Relaxed structures from a DFT study of an adatom of Au on free-standing monolayer WSe2 (2H) under 4% biaxial tension

They can include metastable forms and reference structures, such as a clean host or a free molecule. Learned potentials proposed many of the starting structures, and made any amorphous part.

A slab (AuSe72W36, charge +2, net moment 1 μB), relaxed in r2SCAN+rVV10:
109
Lattice="20.5869 0 0 -10.2934 17.8287 0 0 0 19" pbc="T T F"
Se 6.865 1.984 6.947
Se 10.292 1.985 6.946
Se 13.718 1.989 6.948
Se -1.715 4.964 6.936
Se 5.15 4.955 6.95
Se 8.578 4.955 6.945
Se 12.007 4.955 6.948
Se 15.43 4.954 6.948
Se -3.433 7.921 6.947
Se 0.003 7.921 6.947
Se 3.435 7.924 6.946
Se 6.864 7.924 6.944
Se 10.292 7.924 6.944
Se 13.722 7.925 6.945
Se -5.148 10.894 6.945
Se -1.715 10.894 6.945
Se 1.718 10.893 6.945
Se 5.148 10.894 6.944
Se 8.578 10.894 6.943
Se 12.009 10.894 6.944
Se -6.862 13.866 6.945
Se -3.431 13.867 6.946
Se 0.001 13.867 6.946
Se 3.432 13.866 6.944
Se 6.864 13.862 6.945
Se 10.293 13.862 6.945
Se -8.571 16.834 6.944
Se -5.149 16.842 6.949
Se -1.715 16.842 6.946
Se 1.718 16.842 6.948
Se 5.142 16.834 6.943
Se 8.578 16.823 6.942
Se 0.022 1.985 6.963
Se 3.439 1.989 6.951
Se 17.136 1.985 6.96
Se 1.727 4.954 6.95
W -1.717 2.99 8.548
W 3.429 0.005 8.571
W 6.863 0.004 8.567
W 10.294 0.003 8.566
W 13.727 0.005 8.569
W 1.749 2.989 8.584
W 5.156 2.974 8.572
W 8.579 2.977 8.567
W 12.002 2.975 8.57
W 15.41 2.988 8.581
W -3.431 5.94 8.568
W 0.001 5.939 8.569
W 3.438 5.95 8.572
W 6.865 5.946 8.567
W 10.292 5.945 8.566
W 13.719 5.95 8.57
W -1.715 8.914 8.565
W 1.719 8.913 8.566
W 5.151 8.914 8.565
W 8.578 8.915 8.564
W 12.006 8.914 8.565
W 15.438 8.913 8.566
W -6.864 11.885 8.565
W -3.432 11.884 8.565
W 0.002 11.884 8.564
W 3.433 11.885 8.564
W 6.863 11.881 8.565
W 10.294 11.881 8.565
W 8.578 14.844 8.57
W -8.577 14.855 8.567
W -5.147 14.857 8.566
W -1.715 14.86 8.565
W 1.716 14.857 8.564
W 5.147 14.855 8.566
W 6.861 17.81 8.563
W 10.295 17.807 8.563
Se -0.017 1.965 10.16
Se 3.452 1.981 10.197
Se 6.87 1.982 10.19
Se 10.288 1.982 10.188
Se 13.706 1.981 10.194
Se 17.172 1.966 10.163
Se -1.716 4.954 10.187
Se 1.725 4.97 10.194
Se 5.154 4.958 10.191
Se 8.579 4.956 10.188
Se 12.003 4.958 10.19
Se 15.432 4.968 10.192
Se -3.432 7.925 10.185
Se 0.001 7.925 10.186
Se 3.436 7.931 10.189
Se 6.865 7.926 10.186
Se 10.292 7.926 10.186
Se 13.721 7.93 10.188
Se -5.148 10.895 10.184
Se -1.715 10.895 10.184
Se 1.717 10.895 10.184
Se 5.148 10.894 10.185
Se 8.578 10.893 10.186
Se 12.009 10.894 10.185
Se -6.861 13.864 10.186
Se -3.431 13.867 10.184
Se 0.001 13.867 10.183
Se 3.431 13.864 10.185
Se 6.858 13.858 10.187
Se 10.298 13.858 10.187
Se -8.573 16.83 10.19
Se -5.145 16.838 10.186
Se -1.715 16.84 10.186
Se 1.715 16.839 10.185
Se 5.143 16.83 10.188
Se 8.578 16.837 10.184
Au 18.888 1.47 12.064

A slab (AuSe72W36, charge +1), relaxed in r2SCAN+rVV10:
109
Lattice="20.5869 0 0 -10.2934 17.8287 0 0 0 19" pbc="T T F"
Se 0.018 1.993 6.963
Se 3.44 1.99 6.962
Se 6.866 1.986 6.96
Se 10.292 1.986 6.959
Se 13.718 1.99 6.961
Se 17.14 1.993 6.962
Se -1.714 4.966 6.954
Se 1.725 4.959 6.963
Se 5.151 4.957 6.962
Se 8.579 4.957 6.96
Se 12.006 4.957 6.961
Se 15.432 4.959 6.962
Se -3.432 7.927 6.96
Se 0.003 7.927 6.961
Se 3.435 7.928 6.96
Se 6.864 7.926 6.959
Se 10.293 7.926 6.959
Se 13.723 7.928 6.959
Se -5.146 10.897 6.957
Se -1.715 10.898 6.956
Se 1.717 10.897 6.958
Se 5.148 10.895 6.958
Se 8.579 10.894 6.959
Se 12.01 10.895 6.958
Se -6.861 13.868 6.958
Se -3.43 13.869 6.956
Se 0 13.869 6.956
Se 3.432 13.868 6.958
Se 6.864 13.861 6.959
Se 10.294 13.861 6.959
Se -8.568 16.836 6.954
Se -5.145 16.843 6.96
Se -1.715 16.842 6.958
Se 1.715 16.842 6.959
Se 5.139 16.836 6.953
Se 8.579 16.823 6.959
W 3.432 0.002 8.582
W 6.865 0.005 8.58
W 10.292 0.005 8.58
W 13.726 0.002 8.581
W -1.715 2.985 8.568
W 1.741 2.988 8.591
W 5.155 2.976 8.584
W 8.579 2.976 8.582
W 12.003 2.976 8.584
W 15.417 2.988 8.59
W -3.429 5.946 8.583
W 0 5.946 8.583
W 6.865 5.947 8.583
W 10.292 5.947 8.582
W 3.437 5.951 8.585
W 13.72 5.951 8.584
W -5.148 8.918 8.58
W -1.715 8.918 8.579
W 1.719 8.918 8.581
W 5.149 8.916 8.581
W 8.579 8.915 8.581
W 12.008 8.916 8.581
W -6.862 11.886 8.579
W -3.43 11.889 8.578
W 0.001 11.889 8.578
W 3.433 11.886 8.579
W 6.862 11.882 8.581
W 10.296 11.882 8.581
W 8.579 14.836 8.587
W -8.576 14.861 8.581
W -5.145 14.859 8.578
W -1.715 14.86 8.578
W 1.715 14.859 8.578
W 5.147 14.86 8.58
W -10.284 17.825 8.569
W 6.855 17.825 8.568
Se -0.015 1.973 10.178
Se 3.448 1.982 10.205
Se 6.869 1.983 10.204
Se 10.289 1.983 10.204
Se 13.71 1.982 10.204
Se 17.173 1.973 10.178
Se -1.715 4.959 10.202
Se 1.723 4.969 10.205
Se 5.153 4.958 10.206
Se 8.579 4.956 10.204
Se 12.004 4.958 10.205
Se 15.434 4.969 10.204
Se -3.431 7.931 10.201
Se 0.001 7.931 10.202
Se 3.435 7.932 10.204
Se 6.864 7.927 10.204
Se 10.294 7.927 10.204
Se 13.723 7.932 10.204
Se -5.145 10.899 10.201
Se -1.715 10.9 10.201
Se 1.716 10.899 10.201
Se 5.145 10.895 10.202
Se 8.579 10.893 10.203
Se 12.012 10.895 10.202
Se -6.858 13.867 10.2
Se -3.429 13.869 10.2
Se 0 13.869 10.2
Se 3.429 13.867 10.2
Se 6.855 13.858 10.201
Se 10.302 13.858 10.201
Se -8.573 16.838 10.201
Se -5.142 16.839 10.201
Se -1.715 16.839 10.201
Se 1.713 16.839 10.2
Se 5.144 16.838 10.2
Se 8.579 16.857 10.181
Au 18.873 1.045 12.047

A slab (AuSe72W36, charge +1), relaxed in r2SCAN+rVV10:
109
Lattice="20.5869 0 0 -10.2934 17.8287 0 0 0 19" pbc="T T F"
Se 0.012 1.999 6.774
Se 3.438 1.984 6.787
Se 6.865 1.983 6.781
Se 10.292 1.983 6.78
Se 13.72 1.984 6.787
Se 17.145 1.999 6.774
Se -1.715 4.953 6.787
Se 1.721 4.959 6.781
Se 5.15 4.953 6.781
Se 8.579 4.952 6.782
Se 12.007 4.953 6.781
Se 15.436 4.959 6.782
Se -3.431 7.924 6.78
Se 0.001 7.924 6.78
Se 3.433 7.923 6.781
Se 6.864 7.92 6.78
Se 10.294 7.92 6.78
Se 13.725 7.923 6.782
Se -5.145 10.894 6.78
Se -1.715 10.895 6.781
Se 1.716 10.894 6.78
Se 5.144 10.887 6.781
Se 8.579 10.888 6.787
Se 12.014 10.887 6.781
Se 6.853 13.847 6.773
Se 10.305 13.847 6.773
Se -6.86 13.866 6.786
Se -3.429 13.866 6.78
Se 0 13.866 6.78
Se 3.431 13.866 6.786
Se -8.555 16.838 6.773
Se -5.138 16.839 6.781
Se -1.715 16.839 6.781
Se 1.708 16.839 6.781
Se 5.126 16.839 6.773
Se 8.578 16.838 6.817
W 0.06 0.033 8.398
W 6.866 0.003 8.403
W 10.291 0.003 8.403
W 17.097 0.034 8.398
W -1.715 2.967 8.405
W 1.719 2.983 8.406
W 5.154 2.974 8.405
W 8.579 2.971 8.403
W 12.004 2.975 8.405
W 15.438 2.983 8.406
W -3.434 5.946 8.404
W 0.005 5.946 8.404
W 3.436 5.943 8.403
W 6.863 5.942 8.403
W 10.294 5.942 8.403
W 13.721 5.943 8.404
W -5.145 8.914 8.403
W -1.715 8.913 8.402
W 1.716 8.914 8.402
W 5.149 8.91 8.403
W 8.579 8.907 8.404
W 12.009 8.91 8.403
W -6.86 11.88 8.403
W -3.431 11.886 8.402
W 0.001 11.886 8.402
W 3.431 11.88 8.403
W 6.854 11.877 8.405
W 10.303 11.877 8.406
W 8.579 14.788 8.397
W -8.58 14.859 8.405
W -5.141 14.859 8.403
W -1.715 14.857 8.402
W 1.711 14.859 8.403
W 5.15 14.859 8.404
W -6.85 17.825 8.406
W 3.42 17.825 8.406
Se 8.579 16.837 9.871
Se 0.012 1.997 10.028
Se 3.44 1.985 10.024
Se 6.866 1.982 10.027
Se 10.291 1.982 10.027
Se 13.717 1.985 10.024
Se 17.145 1.997 10.028
Se -1.715 4.956 10.022
Se 1.721 4.963 10.027
Se 5.151 4.954 10.027
Se 8.579 4.952 10.025
Se 12.007 4.954 10.027
Se 15.436 4.963 10.027
Se -3.43 7.926 10.025
Se 0.001 7.926 10.025
Se 3.432 7.924 10.024
Se 6.863 7.92 10.026
Se 10.294 7.92 10.026
Se 13.725 7.924 10.025
Se -5.143 10.894 10.025
Se -1.715 10.895 10.022
Se 1.714 10.894 10.025
Se 5.141 10.885 10.026
Se 8.579 10.886 10.023
Se 12.017 10.885 10.027
Se 6.854 13.848 10.027
Se 10.303 13.848 10.027
Se -6.858 13.864 10.021
Se -3.428 13.865 10.025
Se -0.001 13.865 10.024
Se 3.428 13.864 10.021
Se -8.557 16.839 10.028
Se -5.134 16.837 10.027
Se -1.715 16.838 10.024
Se 1.705 16.837 10.026
Se 5.127 16.839 10.027
Au 8.58 16.828 12.227

A slab (AuSe72W36, charge +1), relaxed in r2SCAN+rVV10:
109
Lattice="20.5869 0 0 -10.2934 17.8287 0 0 0 19" pbc="T T F"
Se 10.294 1.985 7.149
Se -3.433 7.924 7.149
Se 3.434 7.924 7.149
Se 6.866 7.922 7.149
Se 13.722 7.922 7.149
Se -5.147 10.893 7.149
Se -1.716 10.895 7.147
Se 1.717 10.895 7.147
Se 5.148 10.893 7.149
Se 0.001 13.867 7.147
Se -1.714 16.84 7.149
Se 1.715 16.84 7.149
Se 3.438 1.985 7.184
Se 6.864 1.986 7.159
Se 13.724 1.986 7.16
Se 17.15 1.985 7.184
Se -1.721 4.949 7.172
Se 1.721 4.949 7.171
Se 5.153 4.951 7.159
Se 8.58 4.954 7.15
Se 12.008 4.954 7.15
Se 15.435 4.951 7.16
Se 0 7.918 7.155
Se 10.294 7.922 7.15
Se 8.582 10.892 7.16
Se 12.006 10.891 7.159
Se -6.867 13.864 7.171
Se -3.435 13.869 7.155
Se 3.436 13.869 7.155
Se 6.868 13.864 7.171
Se 10.294 13.86 7.184
Se -5.146 16.845 7.171
Se 5.147 16.844 7.171
Se 0 1.956 7.264
Se -8.599 16.851 7.264
Se 8.6 16.851 7.264
W 3.471 0.017 8.82
W 6.877 0.003 8.78
W 10.294 0.003 8.77
W 13.711 0.003 8.78
W 17.116 0.017 8.82
W 1.751 2.997 8.82
W 5.16 2.979 8.794
W 8.583 2.975 8.775
W 12.005 2.975 8.775
W 15.428 2.979 8.795
W 18.837 2.997 8.82
W 0.001 5.947 8.788
W 6.869 5.945 8.775
W 10.294 5.943 8.773
W 13.719 5.945 8.775
W 3.441 5.953 8.78
W 17.147 5.953 8.781
W -1.717 8.916 8.771
W 1.718 8.916 8.771
W 5.15 8.913 8.77
W 8.579 8.908 8.775
W 12.009 8.908 8.775
W 15.438 8.913 8.77
W -3.43 11.883 8.771
W 0.001 11.886 8.768
W 3.431 11.883 8.771
W 6.859 11.872 8.781
W 10.294 11.871 8.794
W 13.729 11.872 8.78
W 8.573 14.814 8.82
W 12.014 14.814 8.82
W -5.142 14.855 8.788
W -1.712 14.858 8.771
W 1.713 14.858 8.771
W 5.143 14.855 8.788
W 0.001 0 8.913
Se 3.464 2 10.434
Se 6.882 1.985 10.404
Se 10.294 1.982 10.396
Se 13.705 1.985 10.405
Se 17.124 1.999 10.434
Se -1.735 4.995 10.418
Se 1.736 4.996 10.417
Se 5.16 4.967 10.404
Se 8.583 4.955 10.397
Se 12.005 4.955 10.397
Se 15.428 4.967 10.405
Se -3.435 7.935 10.396
Se 0.001 7.936 10.397
Se 3.436 7.935 10.396
Se 6.864 7.923 10.396
Se 10.294 7.918 10.397
Se 13.724 7.923 10.396
Se -5.138 10.886 10.396
Se -1.713 10.896 10.391
Se 1.714 10.896 10.391
Se 5.139 10.886 10.396
Se 8.572 10.876 10.404
Se 12.016 10.876 10.404
Se -6.834 13.828 10.417
Se 6.835 13.828 10.418
Se 10.294 13.829 10.434
Se -3.42 13.86 10.397
Se 0.001 13.864 10.391
Se 3.421 13.86 10.397
Se -5.099 16.834 10.417
Se -1.703 16.836 10.396
Se 1.704 16.836 10.396
Se 5.1 16.834 10.417
Se 0.001 2.157 10.471
Se -8.424 16.75 10.471
Se 8.426 16.75 10.471
Au 0.002 -0.001 11.853

A slab (AuSe72W36, net moment 1 μB), relaxed in r2SCAN+rVV10:
109
Lattice="20.5869 0 0 -10.2934 17.8287 0 0 0 19" pbc="T T F"
Se 0 1.98 6.812
Se 3.436 1.98 6.797
Se 6.863 1.979 6.799
Se 10.291 1.978 6.8
Se 13.718 1.977 6.798
Se 17.148 1.977 6.798
Se -1.72 4.953 6.8
Se 1.718 4.956 6.797
Se 5.147 4.952 6.801
Se 8.577 4.951 6.8
Se 12.007 4.951 6.799
Se 15.437 4.952 6.8
Se -3.433 7.922 6.802
Se -0.003 7.92 6.804
Se 3.43 7.924 6.8
Se 6.861 7.922 6.799
Se 10.292 7.922 6.8
Se 13.723 7.922 6.8
Se -5.148 10.893 6.801
Se -1.718 10.892 6.801
Se 1.713 10.893 6.801
Se 5.143 10.893 6.799
Se 8.576 10.893 6.798
Se 12.008 10.893 6.799
Se -6.864 13.864 6.8
Se -3.434 13.864 6.801
Se -0.003 13.864 6.801
Se 3.428 13.865 6.801
Se 6.856 13.862 6.797
Se 10.293 13.863 6.798
Se -8.579 16.833 6.798
Se -5.15 16.837 6.802
Se -1.718 16.836 6.801
Se 1.714 16.836 6.801
Se 5.146 16.837 6.804
Se 8.571 16.833 6.797
W 3.425 0 8.422
W 6.861 -0.001 8.421
W 13.722 -0.002 8.422
W 17.155 -0.001 8.427
W 1.734 2.981 8.415
W 5.15 2.969 8.42
W 8.577 2.97 8.421
W 12.006 2.969 8.42
W 15.432 2.969 8.416
W 18.854 2.974 8.42
W -0.002 5.937 8.424
W 3.431 5.945 8.421
W 6.862 5.942 8.42
W 10.292 5.941 8.42
W 13.721 5.942 8.42
W 17.154 5.941 8.423
W -1.719 8.912 8.423
W 1.714 8.912 8.422
W 5.145 8.913 8.42
W 8.576 8.913 8.42
W 12.007 8.913 8.42
W 15.438 8.912 8.422
W -3.433 11.884 8.422
W -0.003 11.883 8.422
W 3.429 11.884 8.421
W 6.86 11.883 8.419
W 10.292 11.882 8.419
W 13.722 11.883 8.421
W -5.149 14.854 8.421
W -1.718 14.855 8.421
W 1.713 14.855 8.422
W 5.145 14.854 8.422
W 8.572 14.85 8.415
W 12.007 14.856 8.421
W -0.002 17.826 8.421
W 10.287 17.811 8.419
Se -0.022 1.967 10.024
Se 3.436 1.98 10.042
Se 6.863 1.979 10.042
Se 10.291 1.979 10.042
Se 13.72 1.979 10.042
Se 17.15 1.98 10.048
Se -1.72 4.949 10.047
Se 15.436 4.949 10.041
Se 1.719 4.955 10.043
Se 5.147 4.952 10.04
Se 8.577 4.951 10.041
Se 12.007 4.951 10.041
Se -3.434 7.922 10.043
Se -0.002 7.92 10.042
Se 3.431 7.925 10.043
Se 6.861 7.923 10.041
Se 10.291 7.922 10.041
Se 13.722 7.922 10.042
Se -5.149 10.893 10.042
Se -1.718 10.893 10.043
Se 1.713 10.893 10.042
Se 5.145 10.894 10.041
Se 8.576 10.893 10.04
Se 12.006 10.893 10.041
Se -6.865 13.864 10.042
Se -3.434 13.865 10.042
Se -0.003 13.865 10.042
Se 3.429 13.864 10.042
Se 6.86 13.863 10.04
Se 10.289 13.863 10.039
Se -8.582 16.834 10.046
Se -5.15 16.837 10.041
Se -1.718 16.836 10.042
Se 1.713 16.836 10.043
Se 5.144 16.836 10.045
Se 8.575 16.833 10.047
Au 19.439 1.328 12.203

A slab (AuSe72W36, net moment 1 μB), relaxed in r2SCAN+rVV10:
109
Lattice="20.5869 0 0 -10.2934 17.8287 0 0 0 19" pbc="T T F"
Se -0.007 1.986 6.788
Se 3.423 1.984 6.789
Se 6.853 1.983 6.789
Se 10.283 1.983 6.789
Se 13.713 1.984 6.79
Se 17.142 1.989 6.786
Se -1.724 4.953 6.793
Se 1.707 4.955 6.791
Se 5.137 4.955 6.79
Se 8.568 4.955 6.789
Se 11.999 4.955 6.789
Se 15.43 4.957 6.789
Se -3.439 7.926 6.791
Se -0.009 7.925 6.792
Se 3.422 7.926 6.792
Se 6.852 7.925 6.79
Se 10.284 7.926 6.789
Se 13.717 7.926 6.79
Se -5.155 10.898 6.792
Se -1.724 10.897 6.792
Se 1.707 10.897 6.792
Se 5.137 10.897 6.792
Se 8.568 10.896 6.789
Se 12.004 10.895 6.788
Se -6.872 13.869 6.795
Se -3.44 13.868 6.792
Se -0.009 13.868 6.791
Se 3.424 13.869 6.793
Se 6.852 13.865 6.789
Se 10.29 13.864 6.787
Se -8.58 16.837 6.787
Se -5.152 16.838 6.788
Se -1.724 16.839 6.79
Se 1.703 16.839 6.789
Se 5.13 16.841 6.786
Se 8.567 16.841 6.801
W 0.007 0.007 8.408
W 3.428 0.001 8.406
W 6.854 0.002 8.41
W 10.283 0.002 8.41
W 13.71 0.001 8.41
W 17.126 0.014 8.404
W 1.706 2.974 8.412
W 5.139 2.974 8.41
W 8.568 2.973 8.41
W 11.998 2.975 8.41
W 15.429 2.978 8.41
W 18.862 2.969 8.412
W -0.008 5.945 8.413
W 3.423 5.944 8.412
W 6.853 5.945 8.41
W 10.284 5.945 8.41
W 13.715 5.945 8.41
W 17.146 5.945 8.412
W -1.724 8.915 8.413
W 1.707 8.916 8.413
W 5.138 8.916 8.412
W 8.568 8.915 8.41
W 12 8.915 8.41
W 15.432 8.916 8.412
W -3.44 11.887 8.413
W -0.008 11.887 8.413
W 3.423 11.887 8.413
W 6.853 11.888 8.412
W 10.288 11.883 8.406
W 13.716 11.887 8.413
W 8.573 14.842 8.409
W -5.155 14.859 8.413
W -1.724 14.858 8.412
W 1.706 14.86 8.412
W 5.141 14.861 8.412
W 11.998 14.86 8.416
Se -0.006 1.982 10.036
Se 3.424 1.982 10.03
Se 6.853 1.983 10.03
Se 10.283 1.983 10.031
Se 13.713 1.984 10.03
Se 17.142 1.988 10.032
Se -1.725 4.952 10.031
Se 1.708 4.954 10.033
Se 5.138 4.954 10.032
Se 8.569 4.954 10.03
Se 11.999 4.955 10.031
Se 15.429 4.957 10.032
Se -3.44 7.925 10.033
Se -0.009 7.925 10.034
Se 3.423 7.925 10.033
Se 6.854 7.925 10.032
Se 10.284 7.925 10.031
Se 13.715 7.926 10.032
Se -5.155 10.897 10.033
Se -1.724 10.897 10.033
Se 1.707 10.897 10.034
Se 5.138 10.896 10.033
Se 8.571 10.896 10.03
Se 12 10.895 10.032
Se -6.871 13.868 10.035
Se -3.44 13.869 10.033
Se -0.009 13.869 10.033
Se 3.424 13.87 10.032
Se 6.855 13.867 10.036
Se 10.285 13.865 10.037
Se -8.584 16.842 10.037
Se -5.154 16.841 10.031
Se -1.725 16.84 10.032
Se 1.703 16.84 10.032
Se 5.131 16.842 10.032
Se 8.589 16.829 10.009
Au 9.652 16.222 12.214

A slab (AuSe72W36, charge +1), relaxed in HSE06:
109
Lattice="20.5122 0 0 -10.2561 17.7641 0 0 0 19" pbc="T T F"
Se 0.02 1.983 6.945
Se 3.425 1.982 6.943
Se 6.84 1.976 6.938
Se 10.254 1.976 6.939
Se 13.668 1.982 6.943
Se 17.074 1.984 6.946
Se -1.709 4.946 6.931
Se 1.72 4.936 6.943
Se 5.132 4.937 6.942
Se 8.547 4.937 6.94
Se 11.962 4.937 6.942
Se 15.374 4.935 6.943
Se -3.421 7.895 6.937
Se 0.003 7.896 6.937
Se 3.423 7.896 6.938
Se 6.839 7.895 6.94
Se 10.254 7.894 6.94
Se 13.671 7.896 6.939
Se -5.129 10.855 6.935
Se -1.709 10.856 6.933
Se 1.711 10.855 6.935
Se 5.13 10.853 6.939
Se 8.547 10.852 6.942
Se 11.964 10.853 6.939
Se -6.838 13.814 6.937
Se -3.418 13.816 6.933
Se 0 13.817 6.933
Se 3.419 13.814 6.937
Se 6.841 13.808 6.944
Se 10.253 13.807 6.944
Se -8.537 16.771 6.933
Se -5.127 16.779 6.938
Se -1.709 16.779 6.935
Se 1.708 16.779 6.938
Se 5.119 16.771 6.933
Se 8.547 16.756 6.943
W -1.709 2.974 8.543
W -10.247 17.756 8.545
W 6.829 17.755 8.545
W 3.419 0 8.557
W 6.839 0.002 8.555
W 10.254 0.001 8.555
W 13.674 0 8.558
W 1.733 2.973 8.571
W 5.135 2.962 8.561
W 8.547 2.963 8.558
W 11.958 2.962 8.561
W 15.361 2.973 8.572
W -3.419 5.922 8.557
W 0 5.922 8.556
W 3.424 5.927 8.56
W 6.84 5.923 8.559
W 10.254 5.923 8.56
W 13.67 5.927 8.561
W -5.13 8.883 8.555
W -1.709 8.883 8.552
W 1.712 8.883 8.554
W 5.13 8.881 8.558
W 8.547 8.88 8.56
W 11.964 8.881 8.558
W -6.838 11.84 8.555
W -3.418 11.843 8.551
W 0 11.842 8.551
W 3.419 11.841 8.555
W 6.836 11.836 8.561
W 10.258 11.836 8.561
W -8.545 14.802 8.558
W -5.127 14.802 8.553
W -1.709 14.803 8.551
W 1.708 14.802 8.553
W 5.127 14.802 8.558
W 8.547 14.781 8.571
Se -0.019 1.963 10.151
Se 3.437 1.971 10.179
Se 6.843 1.972 10.176
Se 10.25 1.972 10.176
Se 13.657 1.971 10.18
Se 17.113 1.962 10.151
Se -1.709 4.942 10.171
Se 5.134 4.938 10.179
Se 8.547 4.935 10.178
Se 11.96 4.938 10.179
Se 1.716 4.951 10.178
Se 15.378 4.951 10.179
Se -3.419 7.9 10.171
Se 0 7.9 10.171
Se 3.42 7.901 10.176
Se 6.838 7.895 10.178
Se 10.256 7.895 10.178
Se 13.673 7.901 10.177
Se -5.126 10.857 10.172
Se -1.709 10.857 10.17
Se 1.707 10.857 10.172
Se 5.124 10.852 10.176
Se 8.547 10.85 10.18
Se 11.97 10.852 10.177
Se -6.833 13.814 10.172
Se -3.417 13.815 10.17
Se -0.001 13.815 10.17
Se 3.414 13.813 10.173
Se 6.827 13.804 10.179
Se 10.267 13.804 10.179
Se -8.54 16.773 10.172
Se -5.124 16.775 10.172
Se -1.709 16.775 10.172
Se 1.705 16.775 10.172
Se 5.122 16.772 10.172
Se 8.547 16.796 10.157
Au 18.805 1.046 12.069

A slab (AuSe72W36, charge +1), relaxed in HSE06:
109
Lattice="20.5122 0 0 -10.2561 17.7641 0 0 0 19" pbc="T T F"
Se 6.839 1.975 6.748
Se 10.255 1.975 6.748
Se 5.131 4.934 6.748
Se 8.547 4.934 6.748
Se 11.963 4.934 6.748
Se -3.419 7.895 6.748
Se 0.001 7.895 6.748
Se 3.42 7.894 6.749
Se 6.839 7.893 6.748
Se 10.255 7.893 6.749
Se 13.674 7.894 6.749
Se -5.128 10.855 6.748
Se -1.709 10.855 6.748
Se 1.71 10.855 6.748
Se -3.418 13.816 6.748
Se 0 13.816 6.748
Se -1.709 16.777 6.749
Se 0.011 1.987 6.754
Se 3.423 1.975 6.759
Se 13.671 1.975 6.759
Se 17.083 1.987 6.754
Se -1.709 4.932 6.758
Se 1.714 4.939 6.751
Se 15.381 4.939 6.751
Se 5.126 10.85 6.752
Se 11.968 10.85 6.751
Se 8.547 10.852 6.76
Se -6.839 13.817 6.758
Se 3.42 13.817 6.759
Se 6.831 13.8 6.754
Se 10.262 13.8 6.754
Se -8.53 16.779 6.754
Se -5.122 16.777 6.751
Se 1.703 16.777 6.751
Se 5.111 16.779 6.754
Se 8.547 16.777 6.808
W 0.056 0.032 8.381
W 6.84 0.002 8.368
W 10.253 0.002 8.368
W 17.038 0.032 8.381
W 1.713 2.973 8.376
W 5.135 2.964 8.369
W 8.547 2.96 8.367
W 11.96 2.964 8.37
W 15.381 2.973 8.376
W 18.803 2.957 8.378
W -3.423 5.925 8.37
W 0.005 5.925 8.37
W 3.423 5.922 8.368
W 6.838 5.921 8.367
W 10.256 5.921 8.367
W 13.671 5.922 8.368
W -5.127 8.882 8.367
W -1.709 8.881 8.366
W 1.709 8.882 8.367
W 5.13 8.878 8.368
W 8.547 8.875 8.37
W 11.965 8.878 8.368
W -3.419 11.843 8.366
W 0.001 11.843 8.366
W 3.418 11.837 8.37
W 6.828 11.834 8.377
W 10.266 11.833 8.377
W 13.676 11.837 8.37
W 8.546 14.739 8.382
W -8.549 14.805 8.378
W -5.122 14.805 8.37
W -1.709 14.802 8.367
W 1.704 14.805 8.37
W 5.131 14.804 8.379
W -6.825 17.76 8.376
W 3.406 17.76 8.376
Se 8.546 16.777 9.872
Se 0.014 1.997 9.998
Se 3.429 1.979 9.988
Se 6.842 1.975 9.987
Se 10.252 1.975 9.987
Se 13.665 1.979 9.989
Se 17.08 1.997 9.999
Se -1.709 4.942 9.986
Se 1.716 4.948 9.99
Se 5.132 4.937 9.987
Se 8.547 4.934 9.984
Se 11.962 4.937 9.987
Se 15.379 4.947 9.99
Se -3.418 7.898 9.986
Se 0 7.898 9.986
Se 3.419 7.895 9.985
Se 6.837 7.89 9.988
Se 10.257 7.89 9.988
Se 13.676 7.895 9.985
Se 5.12 10.843 9.991
Se 8.547 10.844 9.989
Se 11.975 10.844 9.991
Se -5.124 10.853 9.986
Se -1.709 10.855 9.983
Se 1.706 10.853 9.986
Se -6.83 13.812 9.986
Se -3.415 13.814 9.986
Se -0.003 13.814 9.986
Se 3.412 13.812 9.987
Se 6.824 13.793 9.999
Se 10.269 13.793 9.999
Se -8.519 16.777 9.998
Se -5.113 16.775 9.99
Se -1.709 16.776 9.985
Se 1.695 16.775 9.991
Se 5.101 16.777 9.999
Au 8.541 16.783 12.252
